Simulation summary

Compound, Space group, System, Theory, Remark, Result
TaTiCo6, P4/nmm, 2 + 2 superlattice, DFT (PBEsol), doubtful, magnetic moment 0.5 μB/atom
Hf4Cr2ZnCd, Pmmm, 1 + 1 superlattice, DFT (PBEsol), -, density of states within about 0.4 eV of the Fermi level 1.012 states/eV per atom; shear modulus (Hill average) 49.41 GPa; Young's modulus (Hill average) 131.5 GPa; Poisson's ratio (Hill average) 0.331; longitudinal speed of sound in a polycrystal 4.075 km/s; transverse speed of sound in a polycrystal 2.049 km/s
Sr4CdInSi2, Pmm2, 1 + 1 superlattice, WC, doubtful: it includes the strain energy of another functional's geometry, formation energy -0.5 eV/atom
Hf2AuAl, I4/mmm, -, HSE06 hybrid DFT, doubtful: it includes the strain energy of another functional's geometry, formation energy -0.4 eV/atom
Au3Sn, Imm2, -, PET-MAD-S 1.6 (machine-learned potential), -, volume 19 Å³/atom
BaSrGaNbO6, F-43m, 1 + 1 superlattice, HSE06 hybrid DFT, -, density 6.353 g/cm³; mean distance to the nearest neighbour 2.149 Å; lattice constant a 7.967 Å; mean distance from Ba to its 12 nearest neighbours 2.817 Å; mean distance from Sr to its 12 nearest neighbours 2.817 Å
Y2CuAgO4, P-6m2, 1 + 1 superlattice, r2SCAN meta-GGA, -, volume 16 Å³/atom
Ti2Au, I4/mmm, -, r2SCAN meta-GGA, -, density of states within about 0.4 eV of the Fermi level 0.692 states/eV per atom
NiPtAl4, P4/mmm, 1 + 1 superlattice, PBEsol+DMFT, -, largest lasting moment of a d shell in the paramagnet 0.017 μB; largest instantaneous moment of a d shell 0.933 μB; mass enhancement of the quasiparticles 1.030
Ni2AsSe2, -, "sheet, two layers, turned 180°, Se over As", MVS, -, work function 5.7 eV
CuCd5, P4/mmm, -, PET-OMat-S (machine-learned potential), -, volume 20 Å³/atom
Y2C3N6, C2/m, -, HSE06+BSE, -, binding energy of the lowest direct exciton 0.812 eV; energy of the lowest bright exciton 2.974 eV; reflectance at 589 nm 14.05 %; refractive index at 589 nm 2.199
AlGa, C2/m, 4 + 4 superlattice, r2SCAN meta-GGA, -, mean distance from Ga to its 8 nearest neighbours 2.811 Å; mean distance from Al to its 8 nearest neighbours 2.764 Å
ZrMnCoPb, F-43m, -, TM, "not the ground state; doubtful: the cells may be in different spin or electronic states, so their differences needn't come from the stated change", magnetic moment 1.1 μB/atom
Ba2MgZnN, P4/mmm, -, EV93, -, density of states within about 0.4 eV of the Fermi level 0.675 states/eV per atom
Sc4RuAg2Ga, R-3m, -, SevenNet-0 (machine-learned potential), -, volume 19 Å³/atom
WNbSe2S2, P3m1, 4 + 4 superlattice, r2SCAN+D3(BJ), -, formation energy -0.9 eV/atom
Mo6MgCd, Pm-3, 1 + 1 superlattice, PET-OMat-S (machine-learned potential), -, formation energy 0.4 eV/atom
LaYZn2As2O2, P4mm, 1 + 1 superlattice, r2SCAN meta-GGA, -, onset of strong absorption (10 per μm) 2.624 eV; reflectance at 589 nm 31.31 %; refractive index at 589 nm 3.541; extinction coefficient at 589 nm 0.045; refractive index at 193 nm 1.456; extinction coefficient at 193 nm 1.882
Ta6WIr5, Cmmm, -, SevenNet-0 (machine-learned potential), -, elastic Debye temperature 188.6 K
HfTiSeTe3, Pm, -, r2SCAN+D3(BJ), -, mean distance from Hf to its 6 nearest neighbours 2.818 Å
Ni3GaTe2, -, "nanosheet, two layers, parallel, Te over Te", rMS-RPBEl, -, work function 4.2 eV
TiPt2Se3S3, R3, 1 + 1 superlattice, rev-vdW-DF2, -, hole mass (harmonic mean over directions) 0.953 m_e
Ge4SeSTe2, Pm, 1 + 1 superlattice, B3LYP, -, median energy of the optical transitions 3.896 eV